Calculated properties

Task: estimate the r2SCAN meta-GGA result for the Ca-Zn-Ga compound Ca2Zn6Ga in P-3m1.
Answer: electric field gradient Vzz at Ca -0.03 ×10²¹ V/m², electric field gradient Vzz at Zn -2.09 ×10²¹ V/m², asymmetry parameter η of the Zn EFG tensor 0.02, magnitude of e²qQ/h at the Zn site 6.17 MHz, frequency of the uppermost Zn NQR line 1.85 MHz and electric field gradient Vzz at Ga 1.76 ×10²¹ V/m²